DFT results

amorphous Ga-Zn-O with Ga:Zn = 1:1, metal atom (of those within 4 Å) whose 1s level changes most at interstitial H (charge +1) / LAK on r2SCAN geometries (remark: such values missed their lab check; a learned potential made the glass; some sites include a lasting rearrangement of the glass) / magnitude of the strongest ⁷¹Ga NMR quadrupolar coupling C_Q among 18 such Ga sites: 28.4 MHz / 1σ dispersion of the absolute quadrupole coupling constant C_Q of gallium-71 over 18 sites occupied by gallium: 7.0 MHz / mean ⁷¹Ga quadrupolar coupling strength C_Q (magnitude) over 14 sites bonded to 4 O: 15.1 MHz / mean ⁷¹Ga quadrupolar coupling strength C_Q (magnitude) over 4 sites bonded to 5 O: 20.1 MHz
amorphous In-Ga-Zn oxide (In:Ga:Zn = 1:2:1), metal with a share of the trapped electrons at an O vacancy holding one H (charge -1; with two electrons trapped on metals) / LAK on r2SCAN geometries (remark: such values missed their lab check; a learned potential made the glass; some sites may ionize in a larger cell; some sites aren't minima in HSE06; some sites include a lasting rearrangement of the glass; most sites are probably less stable than at charge +1) / ⁷¹Ga QCC magnitude (C_Q), avg. of 21 sites where the metal is Ga: 22.6 MHz / smallest absolute ⁷¹Ga NQCC (C_Q) across 21 sites where that atom is Ga: 6.9 MHz / magnitude of the strongest ⁷¹Ga NMR quadrupolar coupling C_Q among 21 such Ga sites: 34.4 MHz / 1σ dispersion of the absolute quadrupole coupling constant C_Q of gallium-71 over 21 sites occupied by gallium: 8.3 MHz
amorphous Ga-Zn-O with Ga:Zn = 1:5, nearest metal to an H on metal at an O vacancy holding one H (charge -1; with two electrons trapped on metals) / LAK on r2SCAN geometries (remark: such values missed their lab check; a learned potential made the glass; some sites may ionize in a larger cell; most sites are probably less stable than at charge +1) / ⁷¹Ga QCC magnitude (C_Q), avg. of 4 sites where the metal is Ga: 15.4 MHz / smallest absolute ⁷¹Ga NQCC (C_Q) across 4 sites where that atom is Ga: 9.1 MHz / magnitude of the strongest ⁷¹Ga NMR quadrupolar coupling C_Q among 4 such Ga sites: 22.6 MHz / 1σ dispersion of the absolute quadrupole coupling constant C_Q of gallium-71 over 4 sites occupied by gallium: 6.9 MHz
amorphous InGaZnO4 quenched at 3 K/ps, metal with a share of the trapped electrons at interstitial H (charge -1; with two electrons trapped on metals) / r2SCAN (remark: such values missed their lab check; a learned potential made the glass; some sites may ionize in a larger cell; most sites include a lasting rearrangement of the glass; most sites are probably less stable than at charge +1) / magnitude of the strongest ⁷¹Ga NMR quadrupolar coupling C_Q among 11 such Ga sites: 28.5 MHz / 1σ dispersion of the absolute quadrupole coupling constant C_Q of gallium-71 over 11 sites occupied by gallium: 6.5 MHz